Calculated properties

* Ba2AuH4 (barium gold hydride) (I4/mmm): r2SCAN meta-GGA electrical resistivity due to phonon scattering at 300 K in the direction of highest conductivity, calculated with r²SCAN 20.18 micro-ohm cm
* PbTh2ON (I-4m2): r2SCAN meta-GGA electrical resistivity due to phonon scattering at 300 K in the direction of highest conductivity, calculated with r²SCAN 28.68 micro-ohm cm, ρ_max/ρ_min over crystal directions in r2SCAN 93.30, r2SCAN electron-phonon resistivity at 77 K in the Ziman approximation 10.25 micro-ohm cm, r2SCAN relative temperature coefficient of the electron-phonon resistivity, d(ln ρ)/dT, at 300 K 0.34 % per K, r2SCAN Drude scattering time τ at 300 K 7.1 fs, intraband plasma energy at the r2SCAN level 4.01 eV